{"compound": "wurtzite AlN", "system": "As_N", "method": "r2SCAN meta-GGA", "remark": "the spin is unsure", "no. of unpaired e⁻ (charge +6)": 0.0, "no. of unpaired e⁻ (charge +2)": 2, "no. of unpaired e⁻ (charge +1)": 1, "no. of unpaired e⁻ (charge 0)": 0.0, "As site-projected magnetic moment inside the PAW augmentation sphere, defect charge +2 [Bohr magnetons]": 0.58, "As site-projected magnetic moment inside the PAW augmentation sphere, defect charge +1 [Bohr magnetons]": 0.29}
{"compound": "first transition state in the aqueous cleavage of the Si-N bond of Si(NHSiH3)(OSiH3)(OH)-NHSiH3 (a cluster model of silicon oxynitride) by water (helped by H3PO4)", "system": "3 further explicit waters, etchant at 1 mol/L, associative path; at this point: Si-O forms", "method": "B3LYP-D4/C-PCM", "interatomic distance r(Si-N) for the bond to the departing group [Å]": 1.827, "modulus of the imaginary frequency ωi [1/cm]": 86, "Si···O distance for the bond being formed [Å]": 2.442, "bond angle between the attacking and departing groups [degrees]": 75}
{"compound": "hexagonal Rh5Y", "space_group": "P6/mmm", "method": "RPBE", "remark": "not checked against measurements; the lattice has imaginary phonons at 295 K in one or more functionals", "Sharvin conductance per unit area through the (0001) plane [×10¹⁵ S/m²]": 1.12, "Sharvin conductance per unit area through the (10-10) plane [×10¹⁵ S/m²]": 0.855, "Sharvin conductance per unit area through the (11-20) plane [×10¹⁵ S/m²]": 0.889, "Sharvin conductance per unit area through the (10-11) plane [×10¹⁵ S/m²]": 1.09, "ballistic conductance per area, mean over all planes [×10¹⁵ S/m²]": 1.01}
{"compound": "pristine Co(0001)", "system": "ordered monolayer of the thiol C4H10S (R-SH → RS* + ½ H2, R = butyl), molecules packed at 4.76 per nm², 1 to a cell", "method": "optB88-vdW on rev-vdW-DF2 geometries", "remark": "not checked against measurements; uncertain by about 0.2 μB", "FM slab spin moment difference, coated minus uncoated [μB per molecule]": -0.7}
{"compound": "cubic Ag", "space_group": "Fm-3m", "system": "Sc on Ag's site at the intrinsic stacking fault on (111), bulk site taken as the zero of energy", "method": "RPBE on rescaled r²SCAN geometries (VASP)", "remark": "not checked against measurements", "E_seg (hexagonal stacking, 1.2 Å from the fault midplane) [eV]": 0.005, "site energy at 3.6 Å from the fault center (cubic stacking) [eV]": -0.002}
{"compound": "amorphous Al2O3 with 7.2 OH groups/nm²", "system": "surface Al atom (bonded to 5 O, and to N of the adsorbate; 1.8 Å below the adsorbate-free surface's top heavy atom) beside intact adsorbed SiH2(NMe2)2, surface coverage 0.90 nm⁻²", "method": "PBEsol ΔSCF on r²SCAN+rVV10 geometries", "remark": "its lab check passed, but had no case like this; one small patch, and a learned potential made the glass; the surface is metastable, as it has a lower form", "Al 2p3/2 core-level shift with respect to the substrate line [eV]": 0.53}
{"compound": "amorphous In-Ga-Zn-O (In:Ga:Zn = 2:1:1)", "system": "O atom (bonded to 2 In, 1 Ga and 1 Zn; to 3 In and 1 Ga without the defect; 2.82 Å from the defect) at an O vacancy holding one H (charge +1; as H on metal; the missing O was bonded to 1 In, 1 Ga and 1 Zn; nearest metals Zn at 1.7 Å, In at 2.1 Å, Ga at 2.5 Å, Ga at 3.0 Å and Zn at 3.6 Å)", "method": "r2SCAN meta-GGA", "remark": "such values missed their lab check; a learned potential made the glass; includes a lasting rearrangement of the glass", "¹⁷O C_Q [MHz]": -2.16, "electric-field-gradient (EFG) asymmetry η": 0.54}
{"compound": "rutile SnO2", "space_group": "P42/mnm", "system": "vanadium incorporated on the Sn sublattice, charge state +1, free-carrier scattering neglected, defect concentration 1 × 10²⁰ cm⁻³, directionally averaged", "method": "PBEsol (partly with r²SCAN force constants) + T-matrix and Boltzmann transport", "remark": "the same calculation in r2SCAN missed its lab check on dopants that give free carriers; the defect's scattering is probably a little low; the change in the bonds probably reaches beyond the atoms calculated", "κL (300 K, defect IFC perturbation only) [W/mK]": 29.3}